PBEsol predicts that Ti3Mn2Pd in P4/mmm has a lattice constant a of 2.984 Å, a lattice constant c of 9.086 Å, a density of 7.385 g/cm³ and a mean distance to the nearest neighbour of 2.545 Å.
r2SCAN gives Ba3Fe2CuO8 in Pmmm a lattice constant a of 3.947 Å, a lattice constant b of 3.949 Å, a lattice constant c of 11.76 Å, a density of 6.479 g/cm³, a mean distance to the nearest neighbour of 2.127 Å and a shortest distance from Fe to its first shell of neighbours of 1.974 Å.
PBEsol gives LiSn2Cl5 in P1 (+1% biaxial strain in the (001) plane) a lattice constant a of 5.594 Å, a lattice constant b of 6.569 Å, a lattice constant c of 6.778 Å, a density of 3.224 g/cm³, a mean distance to the nearest neighbour of 2.549 Å and a shortest distance from Cl to its first shell of neighbours of 2.444 Å.
r2SCAN gives Hf2Zr2C3O in R-3m a lattice constant a of 3.294 Å, a lattice constant c of 32.16 Å, a density of 9.747 g/cm³, a mean distance to the nearest neighbour of 2.287 Å, a shortest distance from O to its first shell of neighbours of 2.393 Å and a longest distance from O to its first shell of neighbours of 2.393 Å.